formula	case	theory	remark	E_elec(products) − E_elec(reactants) [eV]	ΔG_rxn (200 °C, each gas at 1 bar) [eV]	ΔG_rxn (300 °C, each gas at 1 bar) [eV]	ΔG_rxn (400 °C, each gas at 1 bar) [eV]
net ALD reaction NbI5(g) + 13/2 SiH2I2(g) → NbSi2(s) + 13/2 H2(g) + 9/2 SiI4(g)	-	optB88-vdW//rev-vdW-DF2	this method missed its lab check, putting depositions too far uphill	-1.44	-2.74	-2.97	-3.21
reaction 3 Mo(PF3)6(g) + SiCl4(g) + 2 H2(g) → Mo3Si(s) + 18 PF3(g) + 4 HCl(g)	-	rev-vdW-DF2	this method missed its lab check, putting depositions too far uphill	10.88	-3.09	-5.73	-8.32
reaction 3 Ir(CH2CHCH2)3(g) + 10 SiH2I2(g) → Ir3Si5(s) + 5 SiI4(g) + 9 CH3CHCH2(g) + 11/2 H2(g)	-	r2SCAN+rVV10//rev-vdW-DF2	this method missed its lab check, putting depositions too far uphill	-12.85	-16.59	-17.44	-18.28
reaction Ir(acac)3(g) + 9 HCOOH(g) → Ir(s) + 24 CO(g) + 39/2 H2(g)	acac: acetylacetonate	optB88-vdW//rev-vdW-DF2	this method missed its lab check, putting depositions too far uphill	29.33	1.53	-3.16	-7.87
reaction 12 CoSi2(s) + Co(Me-amd)2(g) → Si3N4(s) + 13 CoSi(s) + 8 SiC(s) + 9 H2(g)	Me-amd: N,N'-dimethylacetamidinate	RPBE//rev-vdW-DF2	this method missed its lab check, putting depositions too far uphill	-7.06	-12.00	-12.64	-13.27
reaction MoCl5(g) + 9 SiH3Cl(g) → MoSi2(s) + 7 SiCl2(g) + 27/2 H2(g)	-	RPBE//rev-vdW-DF2	this method missed its lab check, putting depositions too far uphill	4.65	-2.20	-3.46	-4.74
reaction 23 Mo(s) + Mo(CH2CHCH2)4(g) → 12 Mo2C(s) + 10 H2(g)	-	RPBE//rev-vdW-DF2	this method missed its lab check, putting depositions too far uphill	-4.87	-12.42	-13.49	-14.61
reaction 1/2 [NiCl2]2(g) + 6 SiH3Cl(g) → NiSi2(s) + 4 SiCl2(g) + 9 H2(g)	-	r2SCAN+rVV10//rev-vdW-DF2	this method missed its lab check, putting depositions too far uphill	3.13	-0.86	-1.60	-2.34
reaction AlH3(N(CH3)3)(g) + RuO4(g) → RuAl(s) + 1/6 N(CH3)3(g) + 5/6 CH3NCH2(g) + 5/6 CO(g) + 19/6 H2O(g)	-	RPBE//rev-vdW-DF2	this method missed its lab check, putting depositions too far uphill	-5.06	-7.18	-7.64	-8.10
reaction 2 Ni(dmap)2(g) + 2 Si2Cl6(g) → Ni2Si(s) + 4 CH3N(CH3)CH2C(CH3)O(g) + 3 SiCl4(g) + 2 H2(g)	dmap: 1-dimethylamino-2-propoxide	RPBE//rev-vdW-DF2	this method missed its lab check, putting depositions too far uphill	-1.45	-6.47	-7.37	-8.26
reaction MoBr4(g) + CH3OH(g) → Mo(s) + CO(g) + 4 HBr(g)	-	r2SCAN+rVV10//rev-vdW-DF2	this method missed its lab check, putting depositions too far uphill	3.02	0.75	0.37	0.00
reaction Sc(Me-amd)3(g) + 3 Al(CH3)3(g) → Al3Sc(s) + 3 CH3CHNCH3(g) + 9/2 C2H4(g) + 3 HCN(g) + 6 H2(g)	Me-amd: N,N'-dimethylacetamidinate	optB88-vdW//rev-vdW-DF2	this method missed its lab check, putting depositions too far uphill	13.03	4.27	2.74	1.23